crystal	space group	method	shear modulus [GPa]	Young's modulus [GPa]
sodium metasilicate	Cmc21	DFT-r2SCAN	38	95
SnAl4Cu15	P4/mmm	DFT-r2SCAN	46	126